Relaxed structures from a DFT study of the gas-phase abstraction Ru(dmbd)(CO)3 + O → Ru(CH3C(CH2)C(CH2)CH2)(CO)3 + OH; dmbd: 2,3-dimethylbutadiene

They can include metastable forms and fragments. Learned potentials proposed many of the starting structures.

The products' complex (9 C, 10 H, 4 O and 1 Ru atoms, triplet), relaxed in ωB97X-D3(BJ):
24
pbc="F F F"
Ru 0.393 0.667 1.219
C -2.159 -0.354 -1.377
H -2.543 -1.094 -0.674
H -2.886 0.185 -1.989
C -0.797 -0.05 -1.485
C -0.368 0.923 -2.394
H -1.106 1.48 -2.979
H 0.517 3.084 0.363
H 0.682 1.178 -2.525
C 0.202 -0.813 -0.677
C 1.506 -0.372 -0.46
H 2.245 -1.093 -0.101
H 1.888 0.529 -0.942
C -0.143 -2.252 -0.352
H -1.105 -2.367 0.164
H -0.215 -2.814 -1.298
H 0.637 -2.718 0.266
C 2.044 0.919 2.151
O 3.02 1.083 2.715
C -0.063 -0.863 2.247
O -0.352 -1.762 2.895
C -0.757 1.784 2.297
O -1.357 2.496 2.956
O 0.716 2.225 -0.022

The reactants' complex (9 C, 10 H, 4 O and 1 Ru atoms, triplet), relaxed in ωB97X-D3(BJ):
24
pbc="F F F"
Ru 0.55 0.63 1.424
C 1.402 -0.527 -0.335
H 1.987 -1.376 0.025
H 1.96 0.235 -0.882
C 0.027 -0.692 -0.538
C -0.605 -2.03 -0.204
H 0.072 -2.653 0.396
H -0.813 -2.562 -1.147
H -1.558 -1.937 0.335
C -0.756 0.21 -1.435
C -2.098 0.125 -1.495
H -2.675 -0.549 -0.858
H -2.664 0.758 -2.184
C -0.002 1.159 -2.331
H 0.539 1.91 -1.736
H -0.695 1.689 -2.999
H 0.73 0.614 -2.949
C -0.506 1.741 2.637
O -1.041 2.418 3.379
C 2.277 0.697 2.263
O 3.3 0.762 2.76
C 0.04 -0.948 2.442
O -0.284 -1.846 3.069
O 0.811 2.171 0.364
